Computed values

- Si substituting for In, with H added, near the a-HfO2/a-In2O3 interface, depth in a-In2O3 = 3.1 Å, relative to interface 1: HISS (remark: one site in one model; includes a wider rearrangement of the stack; the same calculation in HSE06 missed its lab check) ε(+4/+2) − E_VBM, a-In2O3 1.86 eV
- polar orthorhombic (Pca21) HfO2 with Ba on 3.12% of the cation sites and compensating vacancies on 1.56% of the O sites, (111) film, ε_xx = ε_yy = +2%, single SQS cell (Hf31BaO63): r2SCAN+rVV10 (remark: not checked against measurements) unit-cell dimension a 5.301 Å, b lattice parameter 5.062 Å, lattice constant c 5.101 Å
- H-transfer step from adsorbed CH2CHCHC to the W(110) surface, CH2CHCHC* → CHCHCHC* + H*: RPBE//rev-vdW-DF2 (remark: not checked against measurements) reaction energy for separately adsorbed reactants and products -0.79 eV
- SiO2 (amorphous, Si-CH3 surface density 4.1/nm²), inhibitor layer of aniline (bound by aniline → C6H6N* + H*, opening a bond of the surface), supercell area of 1.45 nm²: HSE06-D3(BJ)//r2SCAN+rVV10 (remark: r2SCAN+rVV10 missed its lab check on layers' densities and losses; one patch of a glass that a learned potential made; sensitive to the site; the slab may have a lower form; this layer may not form) areal density at saturation (limit: no sites left, or further molecules bound more than 1.2 eV less strongly than the first) 2.1 molecules per nm²
- decomposition of SiBr2N(CH3)2* into N(CH3)2* + SiBr2* on the Si-terminated (021) facet of TiSi2 in the C49 structure (cell axes a < c < b): harmonic transition-state theory on RPBE//rev-vdW-DF2 log₁₀ of the forward rate constant k_f (s⁻¹) at 200 °C 8.9, log₁₀ of the forward rate constant k_f (s⁻¹) at 300 °C 9.7, log₁₀ of the forward rate constant k_f (s⁻¹) at 400 °C 10.2, log₁₀(k_−1/s⁻¹), reverse step, per site with θ = 1 for each reacting adsorbate, T = 300 °C 6.6
- Ru(0001) surface with a 1/4 ML p(2×2) oxygen adlayer in hcp hollow sites, C atom (in C6H14NSi; bonded to H, N and 2 C; one of 2 alike) of reacted SiH3(NiPr2) (split into C6H14NSi (on O and Ru) and 3 × H (on Ru)), 0.99 nm⁻² coverage: r2SCAN ΔSCF on r2SCAN+rVV10 geometries (remark: not checked against measurements; other products may be lower; the hole is probably overscreened in this small cell) core-level C 1s binding-energy shift (relative to C bonded to H, N and 2 C in gaseous SiH3(NiPr2), after adding the adsorbate-free surface's work function) -0.52 eV, final-state (screening) part of the C 1s shift (relative to C bonded to H, N and 2 C in gaseous SiH3(NiPr2), after adding the adsorbate-free surface's work function) -1.41 eV
- EtI adsorbed on bare Cu(111), 1.14 intact molecules per nm²: r2SCAN+rVV10 deformation energy of the surface 0.03 eV, adsorbate preparation energy 0.02 eV, interaction energy of the deformed adsorbate and surface -0.90 eV, ΔE_c,nl on adsorption (nonlocal dispersion term) -0.40 eV
- the gas-phase dissociative ionization e⁻ + NiCl2(C2H4) → NiCl2⁺ + C2H4 + 2 e⁻: ωB97M-V//ωB97X-D3(BJ) (remark: not checked against measurements; a ground state's spin is unsure; spin-contaminated) thermochemical reaction threshold ΔE(0 K) 11.98 eV
- amorphous oxide with a metal composition of In:Ga:Zn = 2:2:1, Ga atom (bonded to 5 O at 1.86 to 2.13 Å) (the lower in coupling of 2 such), quenched, defect-free, sample ID 5: LAK on r2SCAN geometries (remark: such values missed their lab check; a learned potential made the glass) gallium-71 quadrupolar coupling C_Q -10.5 MHz
- zinc-blende GeSi, Zr dopant on a Si site (ZrSi), ordered cell, q = 0, Zr relaxed off-site: HSE06 (partly with r2SCAN force constants) + T-matrix and Boltzmann transport (remark: the same calculation in r2SCAN missed its lab check; from a small supercell, whose images affect the defect strongly; the real, disordered material conducts heat much less well) κ_L at 300 K with 1 × 10¹⁷ defects/cm³ 131 W m-1 K-1, lattice thermal conductivity (LTC) with 1 × 10^18 defects/cm^3 at T = 300 K 121 W m-1 K-1, phonon contribution to the thermal conductivity at 300 K with 1 × 10¹⁹ defects per cm³ 83.9 W m-1 K-1, lattice thermal conductivity κ_L (300 K, 1e20 defects/cm³) 36.3 W m-1 K-1, κ_L at 300 K with 1 × 10²¹ defects/cm³ 12.4 W m-1 K-1
- gas-phase dissociation GaCl(NEt2) → GaCl + NEt2: B2GP-PLYP-D3(BJ)//ωB97X-D3(BJ) (remark: not checked against measurements) dissociation energy at 0 K 0.92 eV
- aqueous-phase ligand exchange equilibrium [Ce(H2O)8]³⁺ + NH2OH ⇄ [Ce(NH2OH)(H2O)7]³⁺ + H2O, ligand, in any protonation state: hydroxylamine: r2SCAN-D4/SMD//B3LYP-D4 with no outer waters (remark: the same calculation in ωB97M-V/SMD missed its lab check; the method's mean absolute error on like measurements is 8.8 log units; Ce's f orbital was held fixed, which can move it by several kJ/mol) log₁₀ K_bind (25 °C) 1.4